DFT results

- interstitial Ir atom in amorphous hydrogenated silicon nitride, a-SiN:H, containing 20 at.% H, charge q = +3, EF − E_VBM = Eg/2, mean of the per-cell minimum-energy sites: PBEsol on r2SCAN geometries (remark: not checked against measurements; the glass is a bond-switching model; the glass settled further in some cells) insertion energy relative to bulk Ir 5.84 eV, insertion energy relative to an isolated Ir atom -2.53 eV
- wurtzite AlN alloyed with Ca and V at 8.33% and 4.17% of the cation sites, respectively, fully relaxed, single Al₄₂Ca₄V₂N₄₈ SQS: PBEsol (remark: the same calculation in r2SCAN+rVV10 missed its lab check) k_t² 9.0 %
- (11-20) 180° domain wall in wurtzite MgSe, armchair boundary between domains of opposite polarity: PBEsol (remark: not checked against measurements) domain-wall energy 85.8 mJ/m², domain-wall sideways-motion barrier per unit area (entire wall advancing one step) 87.4 mJ/m², polarization jump across the domain wall 99.9 μC cm⁻²
- W_6/GaN(10-10) (clean surface), not reacted with the substrate: rev-vdW-DF2 (remark: the same calculation in r2SCAN+rVV10 missed its lab check; a larger cell may hold a lower, longer shape; the flat form isn't level) energy of the heaped or upright form less the flat-lying form -0.02 eV
- amorphous 10:1:1 indium-gallium-zinc oxide, O atom (bonded to 3 In; 3.28 Å from the defect) at an O vacancy (charge 0; the missing O was bonded to 2 In and 1 Zn; nearest metals In at 1.7 Å, In at 1.9 Å, Zn at 2.1 Å, In at 3.4 Å and In at 3.5 Å): HSE06 on r2SCAN geometries (remark: such values missed their lab check; a learned potential made the glass; it may ionize in a larger cell) ¹⁷O quadrupole coupling constant (C_Q) 4.25 MHz
- gas-phase dissociation W(NtBu)2(NMe2)⁻ → W(NtBu)2⁻ + NMe2: ωB97M-V//ωB97X-D3(BJ) (remark: not checked against measurements) dissociation energy D_0 3.88 eV
- Mn + Lu system (two neutral atoms in free space), spin-polarized (unrestricted), lowest state found: scalar-relativistic CCSD(T) (remark: unlike r2SCAN's) difference between the numbers of majority- and minority-spin electrons at 0.3 Å 0.00, difference between the numbers of majority- and minority-spin electrons at 0.35 Å 0.00, difference between the numbers of majority- and minority-spin electrons at 1.5 Å 0.00
- wurtzite GaN alloyed with Ca and Si at 8.33% and 8.33% of the cation sites, respectively, (0001) film, -2% epitaxial strain, one Ga₄₀Ca₄Si₄N₄₈ SQS supercell, single-domain state: LDA (remark: not checked against measurements) stress-form piezoelectric constant (e33) 0.53 C/m², stress-form piezoelectric constant (e31) -0.58 C/m², stress-form piezoelectric constant (e15) -0.49 C/m², effective e31 of a clamped film -0.74 C/m²
- atomic nitrogen incorporated interstitially just below the (111)-oriented Al surface, 2.0 N atoms/nm², lowest-energy site 2.15–4.3 Å below the surface: rev-vdW-DF2 N vibrational frequency (lowest of three modes, frozen lattice) 549 cm⁻¹, middle of the three vibrational frequencies of N (host atoms fixed) 551 cm⁻¹, N vibrational frequency (highest of three modes, frozen lattice) 572 cm⁻¹
- Si(111):H with one H per top Si, etch step (*Si)SiH3 + H(g) → *Si• + SiH4(g) (H• breaking the last Si-Si back bond; once the site has reacted with 2 H2), 1.15 nm² slab cell: RPBE//r2SCAN+rVV10 (remark: not checked against measurements; its electronic state is in doubt) ΔE from separated reactants to adsorbed products, prior to desorption -2.13 eV, E_des(product) -0.13 eV
- 2×1-reconstructed clean Si(001), reaction SiHCl3(g) → SiCl3* + H* (dissociative adsorption; SiCl3 goes to the Ge atom and H to the Si atom) at the two atoms of one dimer (bare Si and bare Ge), in-plane supercell area 2.36 nm²: transition-state theory on rev-vdW-DF2//r2SCAN+rVV10 (remark: r2SCAN+rVV10 missed its lab check on barriers) log10 of the gas-surface reaction rate in s⁻¹ per free site at a reactant gas pressure of 1 Torr and 400 °C 0.4, log10 of the gas-surface reaction rate in s⁻¹ per free site at a reactant gas pressure of 1 Torr and 600 °C 0.7, log10 of the gas-surface reaction rate in s⁻¹ per free site at a reactant gas pressure of 1 Torr and 800 °C 0.8, log10 of the gas-surface reaction rate in s⁻¹ per free site at a reactant gas pressure of 1 Torr and 1000 °C 1.0, common logarithm of the rate constant in s⁻¹ for the adsorbed reactant to cross the barrier at 400 °C 8.6, common logarithm of the rate constant in s⁻¹ for the adsorbed reactant to cross the barrier at 600 °C 9.3
- clean C54 TiSi₂(001) surface, surface Ti atom (bonded to H and 8 Si, and to C of the adsorbate; level with the adsorbate-free surface's top heavy atom) beside reacted Pt(MeCp)Me3 (split into C3H9Pt (on Si and Ti) and C6H7 (on Ti)), adsorbate coverage of 0.64 per nm²: r2SCAN on r2SCAN+rVV10 geometries (remark: the thin slab distorts; the surface is metastable, as it has a lower form; other products may be lower) Bader effective charge of titanium in the ground state 1.32 e, Bader charge of Ti with the core hole (hole charge included) 0.91 e
- Mn solute at the Σ17 (530)[001] symmetrical tilt GB in bcc Mo, area per solute atom of 0.87 nm²: r²SCAN (remark: not checked against measurements) surface segregation energy from a substitutional site in bulk Mo, solute at its most stable site on either fracture surface (negative if bound) -1.25 eV
- a 3-atom Co cluster on TiN(111), with a full layer of NH in the places of the next N, lowest heaped or upright form: r2SCAN+rVV10 (remark: an idealized termination) shortest intracluster Co–Co distance 2.39 angstrom, shortest adsorbate–N(surface) distance 1.95 angstrom, cluster charge by Bader (QTAIM) partitioning 0.99 e, net Hirshfeld spin moment of the cluster 6.0 Bohr magnetons, adhesion energy relative to the free cluster frozen in its supported geometry (positive = bound) 4.63 eV
- C₂H₄/Ir(211), slab cell with a surface area of 1.09 nm²: optB88-vdW//rev-vdW-DF2 (remark: a forced packing, past saturation) integral adsorption energy per adsorbate at 7.3 nm⁻² (negative if bound) -0.94 eV, integral adsorption energy per adsorbate at 8.2 nm⁻² (negative if bound) -0.45 eV
- amorphous InGaZnO4 of low density (5.53 g/cm³), O atom (bonded to 1 Ga and 2 Zn at 1.77 to 1.99 Å), defect-free, quenched sample 3: HSE06 on r2SCAN geometries (remark: such values missed their lab check; a learned potential made the glass; the sign means little, as η is near 1) ¹⁷O quadrupole coupling constant (C_Q) -5.06 MHz
- HCl-covered rutile TiO₂(110) (2.6 HCl/nm², initially bare), removal of one surface atom as H2O(g), 1.15 nm² slab cell: rev-vdW-DF2//r2SCAN+rVV10 (remark: not checked against measurements; an upper bound; sensitive to the slab's thickness) lowest-energy removal cost among the sites examined, any ligands taken off the surface 1.94 eV
- amorphous Al2O3 with 7.2 F per nm², O atom (bonded to H and C, and to Al of the surface) of intact adsorbed iPrOH, coverage 0.90 per nm²: r2SCAN+rVV10 (remark: one small patch, and a learned potential made the glass; the surface is metastable, as it has a lower form) O-H bond distance 0.97 angstrom, O-C bond distance 1.49 angstrom, bond length between adsorbate O and surface Al 1.90 angstrom, vertical position with respect to the top non-H surface atom prior to adsorption 0.1 angstrom
- amorphous In-Zn oxide (In:Zn = 1:1), Zn atom (neighbours O at 1.89, 1.91, 2.16 and 2.36 Å; H at 1.88 Å; nearest metal In at 3.17 Å; 1.86 Å from the defect) at an O vacancy holding one H (charge +1; as H on metal; the missing O was bonded to 1 In and 3 Zn; nearest metals Zn at 1.9 Å, In at 1.9 Å, Zn at 2.1 Å, Zn at 2.6 Å and Zn at 3.3 Å): LAK ΔSCF on r2SCAN geometries (remark: not checked against measurements; a learned potential made the glass; without the cell's charged background, about 0.2 eV higher per unit of positive charge) Zn 2p core-level shift (CLS) from the mean Zn binding energy in the pristine film 0.25 eV
- the reaction CH2C(O)CHC(O)CHO* + O* → CH2C(O)CHC(O)CO* + OH* on Cu(111): RPBE//rev-vdW-DF2 (remark: not checked against measurements) energy of reaction with all species adsorbed separately -0.30 eV
- excess Ga atom dissolved in fluorosilicate glass (SiOF) at 7% F, average of the lowest-energy sites of the cells: r2SCAN+rVV10 on r2SCAN geometries (remark: not checked against measurements; the glass is a bond-switching model) trap level Et − Ev (+1/0) 4.86 eV
- gaseous Ru(MeCp)2, name: bis(methylcyclopentadienyl)ruthenium: binary-encounter-Bethe (BEB) theory on Hartree-Fock orbitals with an ωB97M-V threshold (remark: not checked against measurements; Hartree-Fock's electronic state may differ from DFT's) peak value of the total electron ionisation cross-section Q_ion 32.7 Å², electron energy at the ionization cross section maximum 74 eV
- H_i in a-In-Ga-Zn-O (In:Ga:Zn = 3:1:1), site-averaged: HSE06 (relaxed in HSE06) (remark: a learned potential made the glass; not checked against measurements) minimum single-hop proton migration barrier to another O, q = +1 0.62 eV
- interstitial O in a stack of amorphous HfO2 between W(110) electrodes with 6.2 more O per nm², 3.4 Å inside the electrode from interface 1, 8.8×10¹³ per cm²: PBEsol (remark: one site in one model; includes a wider rearrangement of the stack; not checked against measurements) formation energy at the metal gate Fermi level, chemical potential from O₂ molecules -0.14 eV